formula; case; theory; remark; ΔE_TS relative to the clean surface (gas-phase reference for both) [eV]
H2O(ad) → OH(ad) + H(ad) on Cp/Ru(10-15) (Cp precoverage 1.8 × 10¹⁴ cm⁻²); 1.69 nm² cell; rev-vdW-DF2; "this method missed its lab check on clean surfaces' barriers; the clean surface's cell may differ in width"; 0.27
CH3CH2I(ads) → CH2CH2I(ads) + H(ads) on Mo(110) at a CH2CHCHCH2 precoverage of 1.8 nm⁻²; 1.12 nm² cell; rev-vdW-DF2; "this method missed its lab check on clean surfaces' barriers; the layer has a lower arrangement that the search missed; the clean surface's value is doubtful; the saddle is mainly another motion than the bond's breaking; further bonds break past the saddle"; 0.24
reaction Ir(CH2CHCHCH2)(Cp)* → Ir(Cp)* + CH2CHCHCH2* on Ir(211) precovered with 7.7 NH per nm²; 1.82 nm² cell; RPBE//rev-vdW-DF2; the barrier may be too high, as the path starts above the reactants' lowest state; 2.74